SnSi5 (Imm2) by GFN1-xTB (tight binding) → shear modulus (VRH average) 39.89 GPa, VRH Young's modulus 103.4 GPa, ν_H 0.296, empirical-model Hv 6.023 GPa, v_L (polycrystal) 6.679 km/s, polycrystalline shear wave velocity 3.597 km/s